formula, symmetry, system, functional, remark, result, measured
FeZnCuF₆, P4₂nm, -, PBE+U, -, net magnetic moment 0.56 μB/atom, -
Ni₂PdCoGe₄, Pm, -, PBEsol, -, lattice constant a 5.420 Å; lattice constant b 3.409 Å; lattice constant c 5.921 Å; density 8.701 g/cm³; mean distance to the nearest neighbour 2.350 Å; β of the conventional cell 90.44 °, -
SnZnS2, P-6m2, at 0.5 GPa, LDA, -, mean electron effective mass 0.55 m_e, -
CdCl₂, Pnnm, -, AM05, doubtful: it includes the strain energy of another functional's geometry, formation energy -1.00 eV/atom, "CdCl2 (C19, R-3m): formation enthalpy -391.5 kJ/mol (298.15 K)"
Ni₂PdCoSi₈, Cm, "+1.6% biaxial strain parallel to (010), zero out-of-plane strain", PBEsol, -, "density of states within about 0.4 eV of the Fermi level 0.241 states/eV per atom; energy relative to the unstrained cell 7.379 meV/atom; mean in-plane stress, positive in tension 5.437 GPa", -
AlTlH₄, I4/mcm, -, LDA, doubtful: it includes the strain energy of another functional's geometry, formation energy 0.03 eV/atom, -
PbGeBiAs, R3m, -, rev-vdW-DF2, -, volume 29.0 Å³/atom, -
SnMgN₂, R3m, at a pressure of 7.5 GPa, PET-OMAD-S (machine-learned potential), without LO-TO splitting, highest zone-center phonon frequency 694 cm-1, -